compound & case & method & remark & result \\
\hline
rearranged model of NH$_2$- and NH-bearing amorphous Si$_3$N$_4$ with HCl adsorbed at an areal density of 0.9 nm⁻² & 1.16 nm² cell & r²SCAN+rVV10 & a rebuilt layer, which a real surface needn't reach; from a provisional projection; one patch of a glass that a learned potential made & mean ICOHP of the intact back bonds to N before the modification (surface Si bonded to 1 Cl of the added atoms) -8.39 eV; mean ICOHP of the intact back bonds to N after the modification (surface Si bonded to 1 Cl of the added atoms) -8.25 eV \\
initially bare TiN(100), after adsorbing 2.8 O per nm² & 0.71 nm² cell & r²SCAN+rVV10 & a rebuilt layer, which a real surface needn't reach; from a provisional projection & mean ICOHP of the intact back bonds to N before the modification (surface Ti bonded to 1 O of the added atoms) -3.39 eV; mean ICOHP of the intact back bonds to N after the modification (surface Ti bonded to 1 O of the added atoms) -2.67 eV \\
AlN(10-10), with one F on each top Al and one H on each top N, after adsorbing 2.2 HF per nm² & 0.93 nm² cell & r²SCAN+rVV10 & a rebuilt layer, which a real surface needn't reach; from a provisional projection & mean ICOHP of the intact back bonds to N before the modification (surface Al bonded to 1 F of the added atoms) -5.63 eV; mean ICOHP of the intact back bonds to N after the modification (surface Al bonded to 1 F of the added atoms) -5.90 eV \\